{"compound": "LaFe₄Al₈", "space_group": "#139", "system": "(001) biaxial strain, ε = -2.25%", "method": "PBEsol+SOC", "net magnetic moment μ [μ_B/atom]": 0.40}
{"compound": "CSe₂", "space_group": "#60", "system": "under 3 GPa pressure", "method": "vdW-DF2", "remark": "doubtful: it includes the strain energy of another functional's geometry", "relative enthalpy ΔH vs. the P42/mnm polymorph [meV/atom]": -19.22}
{"compound": "Cu₂GaAlSe₄", "space_group": "#39", "system": "(001) biaxial strain, ε = +1.2%", "expt.": "unstrained CuAl0.5Ga0.5Se2 (alloy): band gap 2.21 eV (single crystal, 10 K, from A exciton series, wavelength-modulated reflectivity)", "method": "LC-ωPBE", "calculated Eg [eV]": 5.48}
{"compound": "CoIrPt₄Al₈", "space_group": "#12", "system": "(010) biaxial strain, ε = -2.4%", "method": "HSE06", "atomic volume [Å³/atom]": 14.3}
{"compound": "YGe3", "space_group": "Cmcm", "system": "+2% biaxial strain in the (100) plane", "method": "PBEsol", "N(E) within ~0.2 eV of EF [states/eV per atom]": 0.326, "energy relative to the unstrained structure [meV/atom]": 7.468, "mean biaxial stress (tension positive) [GPa]": 2.912}
{"compound": "vacancy-ordered double perovskite Cs₂TeBr₆", "system": "uniaxially strained by +1.5% along [001], zero transverse strain", "method": "PBEsol", "energy relative to the unstrained structure [meV/atom]": 0.309, "longitudinal stress in uniaxial tension (+) or compression (−) [GPa]": 0.250}
{"compound": "HfZrTi₂Nb₄Ge₄", "space_group": "#38", "system": "under 16 GPa pressure", "method": "PBEsol", "atomic volume [Å³/atom]": 15.9}
{"compound": "MgZnHg₄Te₆", "space_group": "#8", "method": "PET-OMat-S+D3(BJ) (machine-learned potential)", "bulk modulus K [GPa]": 40}
{"compound": "Ti₂Cr₂C₃N", "space_group": "#166", "method": "MACE-MPA-0 (machine-learned potential)", "bulk modulus K [GPa]": 269}
{"compound": "Ti₃NbC₂N₂", "space_group": "#160", "method": "PBEsol", "atomic volume [Å³/atom]": 9.9}
{"compound": "BaSrAl₄O₈", "space_group": "#162", "method": "rigid-ion Morse (force field)", "bulk modulus K [GPa]": 97}
{"compound": "TiCrIrZn", "space_group": "F-43m", "system": "-1% uniaxial strain along [001]", "method": "optB88-vdW", "N(E) within ~0.2 eV of EF [states/eV per atom]": 0.256, "average Fermi velocity [10⁵ m/s]": 2.256, "degree of spin polarisation around EF [%]": -67.28, "largest atomic spin magnetic moment [μB]": 2.776}
{"compound": "W₂MoSiC₄", "space_group": "#156", "system": "P3m1 configuration, 20% heteroatomic pairs", "method": "OFR2", "calculated Eg [eV]": 0.00}
{"compound": "MgLi₂GeSe₄", "space_group": "#121", "method": "PET-MAD-S 1.6 (machine-learned potential)", "heat of formation [eV atom⁻¹]": -1.06}
{"compound": "Mg₂CuGaSe₄", "space_group": "#39", "method": "r2SCAN", "energy relative to the I4̄2m ordering [meV/atom]": 10.08}
{"compound": "Ca₂Ag₂Ni₇Au", "space_group": "#6", "method": "MACE-MPA-0 (machine-learned potential)", "atomic volume [Å³/atom]": 15.1}